Computed values

DFT-PBEsol predicts that KCuNbN2 (P-4m2) has a volume of 16.8 Å³ per atom.
DFT-r2SCAN gives NaH2Sb3O9 (P-1) a volume of 13.0 Å³ per atom.
MACE-MPA-0 (machine-learned potential) gives WCo2Al (P4/mmm) a volume of 12.3 Å³ per atom.
GFN1-xTB (tight binding) gives SiGe (Pmma) a volume of 23.1 Å³ per atom.